With DFT (r2SCAN), we obtain for Pt$_3$Sn (No. 194) a shear modulus of 49 GPa and a Young's modulus of 137 GPa.
Calculations on Ni3Ga3Bi (P-3m1) with DFT (r2SCAN) yield a volume of 15.7 Å³/atom.
Calculations on Sc2Hf2C3N (R-3m) with DFT (r2SCAN) yield a density of 8.38 g/cm³, an energy above competing phases of 66 meV/atom, a cohesive energy of 7.22 eV/atom and a states at Fermi level of 0.29 per eV per atom.
Calculations on Ag$_2$SnTeSe$_2$ (No. 36) with r²SCAN+rVV10 yield a bulk modulus of 47 GPa.
With r²SCAN+rVV10, we obtain for Ca$_2$Pd$_2$Ge(010) (No. 64) a work function of 2.25 eV.
With r²SCAN+U, we obtain for Ba$_4$Fe$_3$Cr(SO$_4$)$_8$ (No. 1) (remark: the magnetic order is undecided) a net magnetic moment of 0.17 μB/atom.
Calculations on LaYPd$_5$Si$_2$ (No. 123) with DFT (r2SCAN) yield a volume of 17.8 Å³/atom.
With DFT (r2SCAN), we obtain for MnAuHg(001) (No. 129) a surface energy of 0.80 J/m2.
Calculations on Ta$_8$W (No. 139) with r²SCAN+rVV10 yield a volume of 17.6 Å³/atom.
With DFT (r2SCAN), we obtain for Be2Al3As3Te2 (Imm2) a density of 4.21 g/cm³, an energy above competing phases of 41 meV/atom and a cohesive energy of 3.67 eV/atom.
Calculations on CdHfN$_2$ (No. 166) with r²SCAN+rVV10 yield a volume of 12.6 Å³/atom.
With DFT (r2SCAN), we obtain for TiW$_7$As$_2$ (No. 51) a formation energy of -0.12 eV/atom.
Calculations on La2FeGaO6 (R32) with hybrid DFT (HSE06) yield a volume of 11.9 Å³/atom.
Calculations on Na9Al3Sb2As4 (Ibam) with r²SCAN+rVV10 yield a volume of 25.1 Å³/atom.
Calculations on NiRh$_2$Pt$_2$ (No. 139) with DFT (r2SCAN) yield a formation energy of -0.07 eV/atom.
Calculations on ordered Ge$_{0.5}$Si$_{1.5}$HBr (No. 6) with hybrid DFT (HSE06) yield a theoretical band gap of 2.32 eV.